[PBEsol on rescaled r2SCAN geometries] WC (P-6m2), He migration by the interstitial mechanism (remark: not checked against measurements): Em along [001] (no ZPE) = 1.00 eV, activation energy for migration parallel to [001] including r2SCAN zero-point energy = 0.99 eV